## HgTe (P3221), -2.4% uniaxial strain along [0001]
HSE03 results
computed smallest direct gap: 1.196 eV
median energy of the optical transitions: 3.218 eV
experimental value: unstrained HgTe (zincblende, F-43m): band gap 0.0 eV (298 K, zero-gap, direct)

## C30H32N2O2 (P-1), at 2 GPa
rVV10 results
remark: without LO-TO splitting
highest zone-center phonon: 3128 cm-1

## Sn<sub>3</sub>P<sub>4</sub> (#215), 2 GPa
MACE-MPA-0 (machine-learned potential) results
volume: 24.6 Å³/atom

## PbMg<sub>5</sub>Se<sub>6</sub> (#12)
r2SCAN results
remark: without LO-TO splitting
highest zone-center phonon: 292 cm-1